Within LAK on r²SCAN geometries, a Ga atom (bonded to 5 O at 1.85 to 2.07 Å) (the lower in coupling of 2 such) in amorphous Ga-Zn mixed oxide with a molar Ga-to-Zn ratio of 5:1 (defect-free, quenched sample 6) (remark: such values missed their lab check; a learned potential made the glass) is found to have a NQCC C_Q for Ga-71 of -19.4 MHz. Within DFT-r2SCAN, a Ga atom (with a share of the trapped electrons; neighbours O at 1.90, 1.92 and 1.98 Å; nearest metal Ga at 2.54 Å; 2.54 Å from the defect) at interstitial H (charge -1; as a hydroxyl; nearest metals Ga at 2.4 Å, Ga at 2.5 Å, Ga at 2.5 Å, Ga at 2.7 Å and Ga at 2.8 Å) in amorphous In-Ga oxide (In:Ga = 1:5) (remark: such values missed their lab check; a learned potential made the glass; metals trap two of the electrons, and in HSE06 such forms are almost never as stable as charge +1) is found to have a NQCC C_Q for Ga-71 of 39.4 MHz and an asymmetry η_Q of the quadrupole coupling tensor of 0.38. Within LAK on r²SCAN geometries, a Ga atom (bonded to 5 O; 2.36 Å from the defect) at interstitial H (charge -1; as a hydroxyl; nearest metals Ga at 2.4 Å, In at 2.8 Å, Ga at 2.9 Å, Ga at 3.1 Å and Ga at 3.4 Å) in amorphous In-Ga oxide (In:Ga = 1:2) (remark: such values missed their lab check; a learned potential made the glass; metals trap two of the electrons, and in HSE06 such forms are almost never as stable as charge +1) is found to have a NQCC C_Q for Ga-71 of 17.5 MHz. Within r²SCAN with semicore states, a Ga atom (bonded to 4 O at 1.78 to 1.90 Å) in a-InGaZnO (In:Ga:Zn = 1:4:1) (defect-free, quenched sample 4) (remark: such values missed their lab check; a learned potential made the glass; the sign means little, as η is near 1) is found to have a NQCC C_Q for Ga-71 of -24.8 MHz. A Ga atom (bonded to 4 O; 3.51 Å from the defect) at an O vacancy holding one H (charge -1; as H on metal; the missing O was bonded to 2 In and 2 Ga; nearest metals Ga at 1.8 Å, In at 2.4 Å, Ga at 2.5 Å, In at 3.1 Å and In at 3.3 Å) in a-InGaZnO (In:Ga:Zn = 2:3:1) was studied in LAK on r²SCAN geometries (remark: such values missed their lab check; a learned potential made the glass; it may ionize in a larger cell; metals trap two of the electrons, and in HSE06 such forms are almost never as stable as charge +1), where its NQCC C_Q for Ga-71 equals -22.3 MHz. Within LAK on r²SCAN geometries, a Ga atom (bonded to 4 O at 1.81 to 1.89 Å) in amorphous In-Ga mixed oxide with a molar In-to-Ga ratio of 2:1 (defect-free, quenched sample 8) (remark: such values missed their lab check; a learned potential made the glass) is found to have a NQCC C_Q for Ga-71 of 21.6 MHz. Within DFT-r2SCAN, a Ga atom (bonded to 4 O; 1.98 Å from the defect) at an O vacancy (charge 0; the missing O was bonded to 2 Ga and 1 Zn; nearest metals Ga at 1.4 Å, Zn at 1.8 Å, Ga at 2.0 Å, Zn at 3.1 Å and Zn at 3.2 Å) in amorphous Ga-Zn oxide (Ga:Zn = 1:1) (remark: such values missed their lab check; a learned potential made the glass) is found to have a NQCC C_Q for Ga-71 of 29.4 MHz and an asymmetry η_Q of the quadrupole coupling tensor of 0.62. Within DFT-r2SCAN, a Ga atom (bonded to 4 O; 3.51 Å from the defect) at interstitial H (charge -1; as a hydroxyl; nearest metals Ga at 2.4 Å, Zn at 2.7 Å, Ga at 2.8 Å, Ga at 3.0 Å and Ga at 3.0 Å) in amorphous Ga-Zn mixed oxide with a molar Ga-to-Zn ratio of 2:1 (remark: such values missed their lab check; a learned potential made the glass; metals trap two of the electrons) is found to have a NQCC C_Q for Ga-71 of 15.9 MHz and an asymmetry η_Q of the quadrupole coupling tensor of 0.23. Within HSE06 on r²SCAN geometries, a Ga atom (with a share of the trapped electrons; neighbours O at 1.89, 1.93 and 1.94 Å; nearest metal Zn at 2.68 Å; 1.66 Å from the defect) at an O vacancy holding one H (charge -1; as H on metal; the missing O was bonded to 1 In, 1 Ga and 2 Zn; nearest metals Ga at 1.7 Å, Zn at 1.9 Å, Zn at 1.9 Å, In at 2.6 Å and Ga at 3.2 Å) in a-InGaZnO (In:Ga:Zn = 4:2:3) (remark: such values missed their lab check; a learned potential made the glass; metals trap two of the electrons, and in HSE06 such forms are almost never as stable as charge +1) is found to have a NQCC C_Q for Ga-71 of -17.3 MHz and an asymmetry η_Q of the quadrupole coupling tensor of 0.60. A Ga atom (bonded to 5 O at 1.83 to 2.22 Å) (the higher in coupling of 2 such) in amorphous In-Ga-Zn oxide (In:Ga:Zn = 3:2:1) (defect-free, quenched sample 4) was studied in r²SCAN with semicore states (remark: such values missed their lab check; a learned potential made the glass), where its NQCC C_Q for Ga-71 equals 26.2 MHz. A Ga atom (bonded to 4 O; 3.12 Å from the defect) at an O vacancy (charge +2; the missing O was bonded to 2 Ga and 2 Zn; nearest metals Ga at 1.7 Å, Zn at 2.1 Å, Ga at 2.5 Å, Zn at 2.7 Å and Ga at 3.1 Å) in low-density a-InGaZnO4 model with ρ = 4.75 g·cm⁻³ was studied in DFT-r2SCAN (remark: such values missed their lab check; a learned potential made the glass; includes a lasting rearrangement of the glass; the sign means little, as η is near 1), where its NQCC C_Q for Ga-71 equals -8.7 MHz and its asymmetry η_Q of the quadrupole coupling tensor equals 0.95. Within DFT-r2SCAN, a Ga atom (bonded to 5 O; 3.08 Å from the defect) at an O vacancy (charge +2; the missing O was bonded to 3 Ga; nearest metals Ga at 1.7 Å, Ga at 2.1 Å, Ga at 2.8 Å, Ga at 3.1 Å and Ga at 3.6 Å) in amorphous Ga2O3 (remark: such values missed their lab check; a learned potential made the glass; includes a lasting rearrangement of the glass) is found to have a NQCC C_Q for Ga-71 of 22.9 MHz and an asymmetry η_Q of the quadrupole coupling tensor of 0.19. A Ga atom (bonded to 4 O; 3.90 Å from the defect) at an O vacancy holding one H (charge +1; as H on metal; the missing O was bonded to 1 In and 2 Ga; nearest metals Ga at 1.8 Å, Ga at 2.2 Å, In at 3.3 Å, In at 3.4 Å and Ga at 3.5 Å) in a-InGaZnO (In:Ga:Zn = 1:2:1) was studied in LAK on r²SCAN geometries (remark: such values missed their lab check; a learned potential made the glass), where its NQCC C_Q for Ga-71 equals 15.8 MHz. Within LAK on r²SCAN geometries, a Ga atom (bonded to 5 O at 1.85 to 2.12 Å) in amorphous In-Ga mixed oxide with a molar In-to-Ga ratio of 1:1 (defect-free, quenched sample 6) (remark: such values missed their lab check; a learned potential made the glass) is found to have a NQCC C_Q for Ga-71 of -30.0 MHz. A Ga atom (bonded to 4 O; 3.43 Å from the defect) at interstitial H (charge -1; as a hydroxyl; nearest metals Ga at 2.4 Å, Ga at 2.6 Å, Zn at 2.6 Å, Zn at 2.8 Å and Zn at 3.0 Å) in amorphous Ga-Zn mixed oxide with a molar Ga-to-Zn ratio of 1:2 was studied in HSE06 on r²SCAN geometries (remark: such values missed their lab check; a learned potential made the glass; metals trap two of the electrons, and in HSE06 such forms are almost never as stable as charge +1), where its NQCC C_Q for Ga-71 equals 19.6 MHz. Within DFT-r2SCAN, a Ga atom (neighbours O at 1.83, 1.84 and 1.85 Å; H at 1.68 Å; nearest metal In at 2.89 Å; 1.68 Å from the defect) at an O vacancy holding two H (charge +2; as one H on metal and a hydroxyl; the missing O was bonded to 2 In and 1 Ga; nearest metals Ga at 1.8 Å, In at 2.0 Å, In at 2.3 Å, In at 3.2 Å and In at 3.5 Å) in a-InGaZnO (In:Ga:Zn = 10:1:1) (remark: such values missed their lab check; a learned potential made the glass) is found to have a NQCC C_Q for Ga-71 of 19.5 MHz and an asymmetry η_Q of the quadrupole coupling tensor of 0.86.